At the RPBE//r2SCAN+rVV10 level, the reaction O-SiPh(OMe)2* + H2O → O-Si(OH)(OMe)2* + C6H6 (co-reactant's ligand exchange; following O-H* + SiPh(OMe)3 → O-SiPh(OMe)2* + MeOH; the grafted Si is bonded to one O of the surface) on hydroxylated (101) surface of α-cristobalite SiO2, 4.9 OH nm⁻², all single silanols (1.63 nm² cell) (remark: r2SCAN+rVV10 missed its lab check on barriers) shows a surface reaction barrier from the adsorbed reactant, E_act of 2.20 eV, an apparent barrier referenced to separated reactants of 2.02 eV and a reverse barrier from the adsorbed products of 2.76 eV. According to LAK on r2SCAN geometries, an In atom (bonded to 5 O; 3.58 Å from the defect) at an O vacancy holding two H (charge +2; as one H on metal and a hydroxyl; the missing O was bonded to 2 In and 1 Ga; nearest metals Ga at 1.7 Å, In at 2.0 Å, In at 2.3 Å, In at 3.6 Å and Zn at 4.6 Å) in amorphous InGaZnO4 with a low mass density of 4.75 g cm⁻³ (remark: such values missed their lab check, which had only other elements; a learned potential made the glass) has a ¹¹⁵In quadrupole coupling C_Q (eQV_zz/h) of 281 MHz.